Computed values

Calculations on α-Pb3V2O8 [C2, monoclinic] with r²SCAN yield a largest longitudinal component of the piezoelectric stress tensor in any direction of 1.88 C/m2, a largest longitudinal piezoelectric modulus d of 32.1 pC/N, a maximum shear piezoelectric charge constant of 51.6 pC/N, an unsigned hydrostatic piezo coefficient d_h of 38.1 pC/N, an effective g_33 along the optimum direction of 97.8 mV m/N and a largest squared electromechanical coupling coefficient for thickness vibration of 18.5 %.

With r²SCAN+rVV10 and r²SCAN, we obtain for KF·2H2O [Pmc21, orthorhombic] a largest longitudinal component of the piezoelectric stress tensor in any direction of 0.14 C/m2, a largest longitudinal piezoelectric modulus d of 9.7 pC/N, a maximum shear piezoelectric charge constant of 16.0 pC/N, an unsigned hydrostatic piezo coefficient d_h of 1.1 pC/N, an effective g_33 along the optimum direction of 228 mV m/N and a largest squared electromechanical coupling coefficient for thickness vibration of 1.4 %.

With r²SCAN and HSE06, we obtain for KCu(CO3)F [Pmc21] a largest longitudinal component of the piezoelectric stress tensor in any direction of 0.46 C/m2, a largest longitudinal piezoelectric modulus d of 7.4 pC/N, a maximum shear piezoelectric charge constant of 13.0 pC/N, an unsigned hydrostatic piezo coefficient d_h of 4.1 pC/N, an effective g_33 along the optimum direction of 120 mV m/N and a largest squared electromechanical coupling coefficient for thickness vibration of 3.8 %.

Calculations on Ba3InRuIrO9 [P63mc, hexagonal] with r²SCAN and HSE06 yield a largest longitudinal component of the piezoelectric stress tensor in any direction of 0.19 C/m2, an unsigned hydrostatic piezo coefficient d_h of 0.1 pC/N, a largest squared electromechanical coupling coefficient for thickness vibration of 0.1 %, a maximum e_31,f of 0.52 C/m2 and a maximum thin-film energy harvesting figure of merit of 1.4 GPa.

With r²SCAN+rVV10 and HSE06, we obtain for Eu4OBr6 [P63mc, hexagonal] a largest longitudinal component of the piezoelectric stress tensor in any direction of 0.17 C/m2, a largest longitudinal piezoelectric modulus d of 4.6 pC/N, a maximum shear piezoelectric charge constant of 5.3 pC/N, an unsigned hydrostatic piezo coefficient d_h of 0.9 pC/N, an effective g_33 along the optimum direction of 59.7 mV m/N and a largest squared electromechanical coupling coefficient for thickness vibration of 0.6 %.

Calculations on RhPS [P213, cubic] with r²SCAN yield a largest longitudinal component of the piezoelectric stress tensor in any direction of 0.15 C/m2, a largest longitudinal piezoelectric modulus d of 0.8 pC/N, a maximum shear piezoelectric charge constant of 1.4 pC/N, an unsigned hydrostatic piezo coefficient d_h of 0.0 pC/N, an effective g_33 along the optimum direction of 5.0 mV m/N and a largest squared electromechanical coupling coefficient for thickness vibration of 0.0 %.

With r²SCAN, we obtain for AuGeAs [C2, monoclinic] a largest longitudinal component of the piezoelectric stress tensor in any direction of 0.32 C/m2, a largest longitudinal piezoelectric modulus d of 3.7 pC/N, a maximum shear piezoelectric charge constant of 9.9 pC/N, an unsigned hydrostatic piezo coefficient d_h of 0.7 pC/N, an effective g_33 along the optimum direction of 13.5 mV m/N and a largest squared electromechanical coupling coefficient for thickness vibration of 0.2 %.

Calculations on Bi3(TeO6)(BO3) [P63] with r²SCAN yield a largest longitudinal component of the piezoelectric stress tensor in any direction of 1.49 C/m2, a largest longitudinal piezoelectric modulus d of 13.2 pC/N, a maximum shear piezoelectric charge constant of 8.2 pC/N, an unsigned hydrostatic piezo coefficient d_h of 16.5 pC/N, an effective g_33 along the optimum direction of 31.9 mV m/N and a largest squared electromechanical coupling coefficient for thickness vibration of 5.4 %.

With r²SCAN+U and HSE06, we obtain for CrSnAsO6 [P42nm, tetragonal] a largest longitudinal component of the piezoelectric stress tensor in any direction of 0.06 C/m2, a largest longitudinal piezoelectric modulus d of 0.2 pC/N, a maximum shear piezoelectric charge constant of 0.3 pC/N, an unsigned hydrostatic piezo coefficient d_h of 0.1 pC/N, an effective g_33 along the optimum direction of 2.2 mV m/N and a largest squared electromechanical coupling coefficient for thickness vibration of 0.0 %.

Calculations on čejkaite (Na4UO2(CO3)3) [Cc, monoclinic] with r²SCAN yield a largest longitudinal component of the piezoelectric stress tensor in any direction of 0.22 C/m2, a largest longitudinal piezoelectric modulus d of 3.7 pC/N, a maximum shear piezoelectric charge constant of 7.0 pC/N, an effective g_33 along the optimum direction of 61.1 mV m/N, a largest squared electromechanical coupling coefficient for thickness vibration of 0.9 % and a largest thickness-shear coupling k² of 2.3 %.

Calculations on Ba4In6O13 [Iba2, orthorhombic] with r²SCAN yield a largest longitudinal component of the piezoelectric stress tensor in any direction of 0.44 C/m2, a largest longitudinal piezoelectric modulus d of 4.5 pC/N, a maximum shear piezoelectric charge constant of 8.2 pC/N, an unsigned hydrostatic piezo coefficient d_h of 0.2 pC/N, an effective g_33 along the optimum direction of 31.6 mV m/N and a largest squared electromechanical coupling coefficient for thickness vibration of 0.8 %.

Calculations on NbP2S6 [P1, triclinic] with r²SCAN+rVV10 and HSE06 yield a largest longitudinal component of the piezoelectric stress tensor in any direction of 0.29 C/m2, a largest longitudinal piezoelectric modulus d of 7.4 pC/N, a maximum shear piezoelectric charge constant of 15.3 pC/N, an unsigned hydrostatic piezo coefficient d_h of 2.4 pC/N, an effective g_33 along the optimum direction of 50.4 mV m/N and a largest squared electromechanical coupling coefficient for thickness vibration of 0.8 %.